| crystal | space group | case | functional | remark | result |
|---|---|---|---|---|---|
| ZnHfN2 | R-3m, no. 166 | - | DFT (r2SCAN) | doubtful | CBM effective mass 0.51 m_e |
| Sb2SSe2 | R-3m, no. 166 | - | PET-OMat-S+D3(BJ) (machine-learned potential) | - | c44 20.86 GPa; ν_VRH 0.287 |
| Pt6Ga8Ge | R-3 | (10-11) surface, 11.8 Å film | r²SCAN+SOC | doubtful: it includes the strain energy of another functional's geometry | surface energy 1.33 J m⁻² |
| ordered Zr0.5Ti0.5Te3 | P-1, no. 2 | - | rVV10 | - | heat of formation -0.54 eV per atom |